Computed values

* (N2H6)(C2O2N8) (space group No. 2): r²SCAN+rVV10 hole effective mass at 18° from the b axis 2.1 mₑ, m* of holes at 10° from the c-axis 5.7 mₑ, valence-band hole effective mass at an angle of 3° to the reciprocal axis a* 41 mₑ
* Ba2RhPaO6 (space group No. 225): HSE06 hybrid DFT calculated band gap 3.80 eV
* Ag3ReBr2F6 (space group C2/m): r2SCAN meta-GGA m*h,a 2.5 mₑ, hole effective mass along the b axis 3.0 mₑ
* Ba2CoPdN (space group No. 123): r2SCAN meta-GGA DOS at the Fermi level 0.29 per eV per atom
* Mn11Ge8 (space group No. 62): r2SCAN meta-GGA shortest Mn–Ge distance 2.43 Å, dNN(Mn–Mn) 2.50 Å
* Rb2ScGaI6 (space group No. 148): r²SCAN+rVV10 magnitude of the Sc quadrupole coupling constant 1.45 MHz, Sc NQR frequency ν_NQR (highest line) 0.311 MHz, Ga-site Vzz 0.65 ×10²¹ V/m², η of the EFG at Ga 0.00, magnitude of the Ga quadrupole coupling constant 2.68 MHz, Ga NQR frequency ν_NQR (highest line) 1.34 MHz
* Ba2Cu2ThTe5 (space group C2/m): r²SCAN+SOC SOC-induced split-off energy of the valence band 0.47 eV, spin splitting ΔEVB 0.00 meV, spin-splitting parameter α of the valence band 0.00 eV Å, energy separation of the spin-split conduction bands 0.00 meV, spin-splitting parameter α of the conduction band 0.00 eV Å
* RaZrSi3O9 (space group No. 188): r2SCAN meta-GGA shortest Si–O distance 1.61 Å, shortest Zr–O distance 2.09 Å, shortest Ra–O distance 2.85 Å
* CuIrSiS4 (space group No. 74): r2SCAN meta-GGA electron effective mass along [001] 0.42 mₑ, me* along a 0.46 mₑ, electron effective mass along [010] 0.66 mₑ
* BaZnBi2 (space group No. 139): r²SCAN+rVV10 average atomic basin volume of barium from Bader analysis 28.7 Å^3, average atomic basin volume of zinc from Bader analysis 18.4 Å^3, average atomic basin volume of bismuth from Bader analysis 39.6 Å^3
* Rb4SnGeSe6 (space group No. 1): r²SCAN+rVV10 shifted to the HSE06 gap long-wavelength limit of the optical refractive index n∞ 2.10, high-frequency relative permittivity 4.41, real refractive index (589 nm) 2.23, birefringence Δn at long wavelengths 0.121, birefringence at 589 nm 0.132, constringence 9.8
* HfTaNb14 (space group No. 65): r2SCAN meta-GGA V/N 18.2 A^3/atom
* NaTaTeO6 (space group No. 163): r2SCAN meta-GGA mh (∥ ab) 4.9 mₑ, c-axis hole mass mh,c 13 mₑ
* Ca2PuZrN4 (space group P2/m): r2SCAN meta-GGA splitting between the top valence band and the next same-spin band 0.05 eV
* CrB-type ZrAl (space group Cmcm): r2SCAN meta-GGA average partial charge on zirconium by Bader partitioning 0.99 e, average partial charge on aluminum by Bader partitioning -0.99 e
* Rb3HS (space group No. 2): r²SCAN+rVV10 shifted to the HSE06 gap lowest photon energy with direct absorption coefficient α_dir ≥ 1 μm⁻¹ 3.87 eV, calculated offset of the absorption onset above the band gap 0.16 eV, lowest photon energy with direct absorption coefficient α_dir ≥ 10 μm⁻¹ 4.02 eV, α at 589 nm (direct transitions only) 0.00 per μm, maximum theoretical PV efficiency for a 0.5-micrometer-thick absorber (direct absorption only) 0.1 %